{"formula": "surface-bound Mo(CO)6 on silicon-terminated Mo3Si(110)", "xc": "optB88-vdW//rev-vdW-DF2", "remark": "the same calculation in rev-vdW-DF2 missed its lab check", "adsorbate binding energy (negative = attractive) [eV]": -0.53, "energy of formation from Mo(s), CH4(g), H2O(g) and H2(g) [eV]": 10.20}
{"formula": "a single Ru adatom on fcc Co(111)", "xc": "RPBE", "remark": "the same calculation in r2SCAN+rVV10 missed its lab check on metal adatoms", "Eb of the adatom relative to the free atom (negative = bound) [eV]": -4.281}